DFT results

## IrAl (Pm-3m), interstitial Br, most stable site, Br next to 2 Al and 4 Ir
r2SCAN results
remark: the real crystal is probably full of vacancies, unlike this ideal one
vibrational energy ħω of Br in the fixed host (lowest of three modes): 28 meV
vibrational energy ħω of Br in the fixed host (middle of three modes): 32 meV
vibrational energy ħω of Br in the fixed host (highest of three modes): 42 meV

## TiSi (Pnma), interstitial Br, another low site, Br takes a site of Si and pushes that atom out, Br next to 5 Ti and 2 Si, host Si displaced off the lattice sites, 0.59 Å from the nearest ideal Si site
r2SCAN results
vibrational energy ħω of Br in the fixed host (lowest of three modes): 23 meV
vibrational energy ħω of Br in the fixed host (middle of three modes): 25 meV
vibrational energy ħω of Br in the fixed host (highest of three modes): 29 meV